{"compound": "transition state of the gas-phase protolysis MgCp2 + N2H4 → Mg(NH2NH)Cp + CpH", "system": "singlet path", "method": "ωB97X-D3(BJ)", "H-C distance (forming bond) [Å]": 1.24, "H-C Mayer bond order (forming bond)": 0.65}
{"compound": "the gas-phase protolysis Ni(CH2CHCH2)2 + HI → Ni(CH2CHCH2)I + CH3CHCH2", "method": "ωB97X-D3(BJ)", "H-C distance (new bond in the second product) [Å]": 1.10, "H-C Mayer bond order (new bond in the second product)": 0.96}
{"compound": "the product complex of the gas-phase protolysis Pt(MeCp)(CH3)3 + CH3SH → Pt(CH3S)(CH3)3 + MeCpH", "system": "singlet; MeCpH: 1-methylcyclopentadiene", "method": "ωB97X-D3(BJ)", "H-C distance (bond that the reaction forms) [Å]": 1.10, "H-C Mayer bond order (bond that the reaction forms)": 0.92}
{"compound": "intermediate of the gas-phase protolysis PtH(CH3)(cod) + H2 → PtH2(cod) + CH4", "system": "singlet, whose only reacting bonds are the old Pt-C and the new Pt-H; cod: 1,5-cyclooctadiene", "method": "ωB97X-D3(BJ)", "H-C distance (bond that the reaction forms) [Å]": 2.50, "H-C Mayer bond order (bond that the reaction forms)": 0.00}